Calculated properties

fluorite-type nickel disilicide by SG4 => density of states N(E) averaged over approximately EF ± 0.4 eV 0.281 states/eV per atom
Hf2ZrTi3N6 (space group C2/m), +1.6% [100] uniaxial strain by r2SCAN+SOC => density of states N(E) averaged over approximately EF ± 0.4 eV 0.389 states/eV per atom, strain-induced change in total energy 3.265 meV per atom, axial stress under uniaxial loading (tensile positive) 6.168 GPa
SrLaPd4As4 (space group Cmmm) by DFT-PBEsol => density of states N(E) averaged over approximately EF ± 0.4 eV 0.379 states/eV per atom, excess enthalpy over a mechanical mixture of I4/mmm SrPd2As2 and I4/mmm LaPd2As2 2.469 meV per atom, Voigt–Reuss–Hill shear modulus 40.02 GPa, Young's modulus (Voigt–Reuss–Hill average) 106.7 GPa, largest normal-mode wavenumber at the simulation cell's Brillouin-zone center 235.6 cm^-1, Poisson's ratio from the Hill-averaged bulk and shear moduli 0.333
germanium diphosphide (space group Pa-3) by hybrid DFT (HSE06) => density of states N(E) averaged over approximately EF ± 0.4 eV 0.169 states/eV per atom
RhIn2 (space group I4/mcm) by r2SCAN+rVV10 => density of states N(E) averaged over approximately EF ± 0.4 eV 0.462 states/eV per atom
In4SnPb3 (space group C222) by AM05 => density of states N(E) averaged over approximately EF ± 0.4 eV 0.486 states/eV per atom, excess enthalpy over a mechanical mixture of I41/amd InSn and I41/amd InPb 2.417 meV per atom
CaY2Au3 (space group P4/mmm) by DFT (LDA) => density of states N(E) averaged over approximately EF ± 0.4 eV 0.609 states/eV per atom
Ga3N2As (space group P3m1), -1% biaxial strain in the (10-10) plane by DFT (r2SCAN) => density of states N(E) averaged over approximately EF ± 0.4 eV 0.074 states/eV per atom, strain-induced change in total energy 2.402 meV per atom, average in-plane stress (σxx + σyy)/2 (tensile > 0) -2.613 GPa
ordered Ta0.5Nb0.5Cr2 (space group I-4m2) by hybrid DFT (HSE06) => density of states N(E) averaged over approximately EF ± 0.4 eV 0.640 states/eV per atom, largest normal-mode wavenumber at the simulation cell's Brillouin-zone center 416.7 cm^-1, excess enthalpy over a mechanical mixture of Fd-3m TaCr2 and Fd-3m NbCr2 -0.639 meV per atom
La3P2 (space group C2/m) by DFT (LDA) => density of states N(E) averaged over approximately EF ± 0.4 eV 0.878 states/eV per atom
elemental gallium (space group R-3m), at p = 1 GPa by DFT-PBEsol => density of states N(E) averaged over approximately EF ± 0.4 eV 0.268 states/eV per atom
TiV5C4N2 (space group C2) by SOGGA11 => density of states N(E) averaged over approximately EF ± 0.4 eV 0.635 states/eV per atom, excess enthalpy over a mechanical mixture of Immm Ti3C2N and Immm V3C2N 2.151 meV per atom
ordered Mg0.5Zn0.5Y2ScN (space group I4/mmm) by optB86b-vdW => density of states N(E) averaged over approximately EF ± 0.4 eV 0.699 states/eV per atom
Ge2SSeTe2 (space group P3m1) by M11-L => density of states N(E) averaged over approximately EF ± 0.4 eV 0.529 states/eV per atom
Fe2PdPtNi4B4 (space group Amm2) by WC => density of states N(E) averaged over approximately EF ± 0.4 eV 0.774 states/eV per atom, degree of spin polarisation around EF -28.94 %, largest atomic spin magnetic moment 2.086 Bohr magnetons
Nb4Pt (space group C2/m) by r2SCAN+SOC => density of states N(E) averaged over approximately EF ± 0.4 eV 0.815 states/eV per atom
NbAg4 (space group I4/m) by hybrid DFT (HSE06) => density of states N(E) averaged over approximately EF ± 0.4 eV 0.613 states/eV per atom, largest normal-mode wavenumber at the simulation cell's Brillouin-zone center 179.8 cm^-1
Zr2As (space group P4/nmm) by DFT-PBEsol => density of states N(E) averaged over approximately EF ± 0.4 eV 0.597 states/eV per atom
Lu2PdPtP2 (space group Cm) by optB88-vdW => density of states N(E) averaged over approximately EF ± 0.4 eV 0.371 states/eV per atom
Cu3Au-type TiPt3 by r2SCAN+SOC => density of states N(E) averaged over approximately EF ± 0.4 eV 0.664 states/eV per atom
PtNi2Si (space group I4/mcm) by optB86b-vdW => density of states N(E) averaged over approximately EF ± 0.4 eV 0.559 states/eV per atom
SnC7Si4 (space group P1) by WC => density of states N(E) averaged over approximately EF ± 0.4 eV 0.120 states/eV per atom
ZrTaSi (space group P4/nmm) by DFT (LDA) => density of states N(E) averaged over approximately EF ± 0.4 eV 0.497 states/eV per atom
NbIr2Pt (space group P4/mmm) by LDA (VWN) => density of states N(E) averaged over approximately EF ± 0.4 eV 0.563 states/eV per atom
TiCo5 (space group Cmmm) by DFT-PBEsol => density of states N(E) averaged over approximately EF ± 0.4 eV 1.092 states/eV per atom, degree of spin polarisation around EF -35.99 %, largest atomic spin magnetic moment 1.351 Bohr magnetons
MoP (space group P-6m2) by DFT (LDA) => density of states N(E) averaged over approximately EF ± 0.4 eV 0.395 states/eV per atom
Ti5NbN6 (space group P-3m1) by DFT (r2SCAN) => density of states N(E) averaged over approximately EF ± 0.4 eV 0.426 states/eV per atom
SnGeSi4 (space group P3m1), -1.6% uniaxial strain along [0001] by DFT (LDA) => density of states N(E) averaged over approximately EF ± 0.4 eV 0.074 states/eV per atom, strain-induced change in total energy 2.817 meV per atom, axial stress under uniaxial loading (tensile positive) -2.583 GPa
MoGeO2 (space group C2/m), on the lattice of MoSnO2 by LDA+SOC => density of states N(E) averaged over approximately EF ± 0.4 eV 0.611 states/eV per atom, largest atomic spin magnetic moment 1.276 Bohr magnetons, magnitude of the largest atomic orbital magnetic moment 0.051 Bohr magnetons
ordered Mg2Zn1.5Hg0.5La (space group Amm2) by optB86b-vdW => density of states N(E) averaged over approximately EF ± 0.4 eV 0.768 states/eV per atom
ZrV5C6 (space group P4/mmm), lattice parameters set to ZrTi5C6 values by hybrid DFT (HSE06) => density of states N(E) averaged over approximately EF ± 0.4 eV 0.477 states/eV per atom
HfZr3Ag8 (space group Immm), on the lattice of HfZr3Pd8 by rVV10 => density of states N(E) averaged over approximately EF ± 0.4 eV 0.478 states/eV per atom